| Formula | Space group | Case | Method | Remark | Result |
|---|---|---|---|---|---|
| monoclinic HfO2 | P21/c | Ni on Hf's site, charge +1, spin 1/2, about C1 symmetry, nucleus: Ni with 6 O at 1.84 to 2.06 Å, part of the defect, 1.95 Å from the atom with the most spin | HSE06 | not checked against measurements; a lower, rearranged state exists; the ground state is unsure; the sign means little, as η is near 1 | nuclear quadrupole coupling constant e²qQ/h of ⁶¹Ni -15.0 MHz; quadrupole asymmetry parameter 0.90 |
| 4H-silicon carbide | - | point defect Ni_{i}, 4H polytype, charge +2, spin 1, about C3v symmetry, nucleus: Ni with 6 C at 2.08 to 2.26 Å and 6 Si at 2.15 to 2.56 Å, part of the defect and with the most spin | DD-PBE0 on HSE06 geometries | not checked against measurements | nuclear quadrupole coupling constant e²qQ/h of ⁶¹Ni -0.05 MHz |
| diamond cubic silicon | Fd-3m | point defect Ni_{Si}, charge -2, spin 1, about C3v symmetry, nucleus: Ni with 4 Si at 2.25 to 2.26 Å, part of the defect and with the most spin | r2SCAN on HSE06 geometries | not checked against measurements | nuclear quadrupole coupling constant e²qQ/h of ⁶¹Ni -33.7 MHz |